Q: What does HISS give for interstitial C near the interface of SiO2 on the polar faces of 4H-SiC (model 3) (0.6 Å into the amorphous SiO2 from interface 2, the C face, (000-1), of 4H-SiC against SiO2, bonded to 1 C + 1 O at charge +2, bonded to 1 C + 1 H + 2 Si at charge -2) (remark: one site in one model; includes a wider rearrangement of the stack; the defect moves or rebonds away from this site; the same calculation in HSE06 missed its lab check)?
A: The spacing of the (q/q−1) and (q+1/q) charge transition levels, U_eff = ε(q/q−1) − ε(q+1/q), at q = -1 is 0.40 eV.